r²SCAN shifted to the HSE06 gap predicts that Na4PaF10 [P4/m] has an energy at which direct absorption first reaches 1 per micrometre of 4.60 eV, a calculated E_onset − Eg of 0.72 eV, an energy at which direct absorption first reaches 10 per micrometre of 4.75 eV, a 589 nm absorption coefficient due to k-conserving transitions of 0.00 per μm and an ideal solar cell efficiency for a 0.5 μm thick absorber with direct absorption only of 0.0 %.

r²SCAN shifted to the HSE06 gap predicts that witherite (BaCO3) [Pnma] has an energy at which direct absorption first reaches 1 per micrometre of 7.22 eV, a calculated E_onset − Eg of 0.94 eV, an energy at which direct absorption first reaches 10 per micrometre of 8.08 eV, a 589 nm absorption coefficient due to k-conserving transitions of 0.00 per μm and an ideal solar cell efficiency for a 0.5 μm thick absorber with direct absorption only of 0.0 %.

r²SCAN shifted to the HSE06 gap gives NaAg2IrCl6 [R-3] an energy at which direct absorption first reaches 1 per micrometre of 3.59 eV, a calculated E_onset − Eg of 0.10 eV, an energy at which direct absorption first reaches 10 per micrometre of 3.81 eV, a 589 nm absorption coefficient due to k-conserving transitions of 0.00 per μm and an ideal solar cell efficiency for a 0.5 μm thick absorber with direct absorption only of 1.0 %.

r²SCAN shifted to the HSE06 gap+SOC predicts that BaBiMgF7 [P2_1/c] has an energy at which direct absorption first reaches 1 per micrometre of 5.94 eV, a calculated E_onset − Eg of 0.02 eV, an energy at which direct absorption first reaches 10 per micrometre of 5.96 eV, a 589 nm absorption coefficient due to k-conserving transitions of 0.00 per μm and an ideal solar cell efficiency for a 0.5 μm thick absorber with direct absorption only of 0.0 %.

r²SCAN+rVV10 shifted to the HSE06 gap predicts that C15H19NO5 [P-1] has an energy at which direct absorption first reaches 1 per micrometre of 3.64 eV, a calculated E_onset − Eg of 0.01 eV, an energy at which direct absorption first reaches 10 per micrometre of 4.01 eV, a 589 nm absorption coefficient due to k-conserving transitions of 0.00 per μm and an ideal solar cell efficiency for a 0.5 μm thick absorber with direct absorption only of 0.5 %.

r²SCAN shifted to the HSE06 gap predicts that CaZrTi2O7 [C2/c] has an energy at which direct absorption first reaches 1 per micrometre of 4.69 eV, a calculated E_onset − Eg of 0.09 eV, an energy at which direct absorption first reaches 10 per micrometre of 5.02 eV, a 589 nm absorption coefficient due to k-conserving transitions of 0.00 per μm and an ideal solar cell efficiency for a 0.5 μm thick absorber with direct absorption only of 0.0 %.

r²SCAN+rVV10 shifted to the HSE06 gap gives CsRbSrI4 [I4mm] an energy at which direct absorption first reaches 1 per micrometre of 4.75 eV, a calculated E_onset − Eg of 0.18 eV, an energy at which direct absorption first reaches 10 per micrometre of 5.43 eV, a 589 nm absorption coefficient due to k-conserving transitions of 0.00 per μm and an ideal solar cell efficiency for a 0.5 μm thick absorber with direct absorption only of 0.0 %.

r²SCAN shifted to the HSE06 gap predicts that SrHgBe2F8 [C2/m] has an energy at which direct absorption first reaches 1 per micrometre of 6.15 eV, a calculated E_onset − Eg of 0.56 eV, an energy at which direct absorption first reaches 10 per micrometre of 7.08 eV, a 589 nm absorption coefficient due to k-conserving transitions of 0.00 per μm and an ideal solar cell efficiency for a 0.5 μm thick absorber with direct absorption only of 0.0 %.

r²SCAN shifted to the HSE06 gap+SOC gives Bi2MgSnO6 [P2_1/c] an energy at which direct absorption first reaches 1 per micrometre of 3.64 eV, a calculated E_onset − Eg of 0.13 eV, an energy at which direct absorption first reaches 10 per micrometre of 3.76 eV, a 589 nm absorption coefficient due to k-conserving transitions of 0.00 per μm and an ideal solar cell efficiency for a 0.5 μm thick absorber with direct absorption only of 0.7 %.

r²SCAN shifted to the HSE06 gap predicts that La5Y11O24 [P1] has an energy at which direct absorption first reaches 1 per micrometre of 5.31 eV, a calculated E_onset − Eg of 0.22 eV, an energy at which direct absorption first reaches 10 per micrometre of 6.08 eV, a 589 nm absorption coefficient due to k-conserving transitions of 0.00 per μm and an ideal solar cell efficiency for a 0.5 μm thick absorber with direct absorption only of 0.0 %.

r²SCAN+U shifted to the HSE06 gap gives RbTl2Ni2F7 [I4/mmm] an energy at which direct absorption first reaches 1 per micrometre of 4.95 eV, a calculated E_onset − Eg of 0.00 eV, an energy at which direct absorption first reaches 10 per micrometre of 5.13 eV, a 589 nm absorption coefficient due to k-conserving transitions of 0.00 per μm and an ideal solar cell efficiency for a 0.5 μm thick absorber with direct absorption only of 0.0 %.

r²SCAN+rVV10 shifted to the HSE06 gap gives AgC5O3NH4S [C2] an energy at which direct absorption first reaches 1 per micrometre of 3.77 eV, a calculated E_onset − Eg of 0.04 eV, an energy at which direct absorption first reaches 10 per micrometre of 4.87 eV, a 589 nm absorption coefficient due to k-conserving transitions of 0.00 per μm and an ideal solar cell efficiency for a 0.5 μm thick absorber with direct absorption only of 0.3 %.